Calculated properties

formula  symmetry  system  theory  density of states within about 0.4 eV of the Fermi level [states/eV per atom]
murdochite-type PbCu6O8  -  at 6 GPa  WC  0.419
Mo3GaC2  P63/mmc  -  AM05  0.673
ε1-Cu3Ge  -  -  AM05  0.269
Sn2Si5C4Ge3  #160  at 0.5 GPa  GFN1-xTB (tight binding)  0.231
Cd7S5SeTe  #160  at 3 GPa  DFT-PBEsol  0.132
BiAg3Se4  #7  -  SOGGA  0.600
PtTiZr2Se8  #10  -  v2-sregTM  0.201
Ni4PtRuSi6  #25  -  DFT-PBEsol  0.249